First-principles data

r²SCAN ΔSCF run on diamond cubic Si (Fd-3m), Ta on Si's site, charge +1, atom: Ta with 7 Si at 2.46 to 3.17 Å, part of the defect (remark: such values missed their lab check, which had only other elements; one k-point can split like atoms by about 0.3 eV; the frozen core may make Ta's shifts 10 to 20% too large; less sure, as charge may have moved towards the hole) finished: ΔEB(Ta 4f) relative to Ta_i (q = -1) = 1.99 eV, final-state component of the Ta 4f CLS (vs. Ta_i with q = -1) = -0.01 eV
DFT-HSE06 run on cubic GaP, Ru substitutional on Ga (remark: less sure for a partly filled d or f shell; a charge may not be stable) finished: charge-state transition level (-/2-) referenced to the VBM = 2.14 eV, charge-state transition level (-/2-) under the CBM = 0.12 eV
a collision-limit estimate on PBE0-D3(BJ) run on gas-phase reaction GeCl2(NMe3) → GeCl2 + NMe3 (remark: not checked against measurements) finished: log10 of the upper limit to the high-pressure-limit rate constant (s⁻¹) at 200 °C = 6.2, log10 of the upper limit to the high-pressure-limit rate constant (s⁻¹) at 300 °C = 8.3, log10 of the upper limit to the high-pressure-limit rate constant (s⁻¹) at 400 °C = 9.7
ωB97M-V//ωB97X-D3(BJ) run on gas-phase dissociation CF3CH2OH⁺ → CF3CH2⁺ (rearranged) + OH, parent molecule: 2,2,2-trifluoroethanol (remark: not checked against measurements) finished: dissociation energy (T = 0 K) = 1.95 eV
r²SCAN+rVV10 run on OH-terminated a-Ta2O5 with 0.8 HF/nm² adsorbed (rearranged structure), 1.27 nm² cell (remark: one patch of a glass that a learned potential made) finished: average Bader charge, before surface modification, on surface O atoms that receive 1 added H = -1.17 e, Q_Bader (mean, after modification) of surface O bonded to 1 added H = -1.25 e, initial mean bond distance to back-bonded Ta neighbours, intact bonds, for surface O that takes up 1 added H = 1.948 Å, average backbond length to Ta after the modification for surface O bound to 1 of the added H (intact backbonds only) = 2.100 Å
rev-vdW-DF2 run on W(C2H5)F3/W(110) finished: shortest W(adsorbate)–W(surface) bond length = 2.55 Å, closest C(ads)–W(surf) contact = 2.46 Å, closest H(ads)–W(surf) contact = 1.96 Å, closest F(ads)–W(surf) contact = 2.14 Å, tungsten–carbon bond length in the adsorbate = 2.17 Å, carbon–hydrogen bond length in the adsorbate = 1.19 Å
PBE0-D3(BJ) run on the gas-phase reaction In(NEtMe)3 + H2O → In(NEtMe)2(OH) + HNEtMe finished: magnitude of the imaginary vibrational frequency at the first-order saddle point = 547 1/cm, dTS(O-H), breaking bond = 1.122 Å, dTS(In-N), breaking bond = 2.162 Å, length of the incipient N-H bond at the first-order saddle point = 1.429 Å, length of the incipient In-O bond at the first-order saddle point = 2.280 Å
rev-vdW-DF2 run on Ni_Co in FM Co(0001) (site depth 4.0 Å) finished: Ni height above the topmost atoms of the clean surface = -3.95 Å, off-site displacement of Ni = 0.01 Å, shortest Ni–Co distance = 2.45 Å, q_Bader(Ni) = -0.13 e, change in the slab's magnetic moment = -0.9 μB, largest atomic displacement in the host lattice = 0.01 Å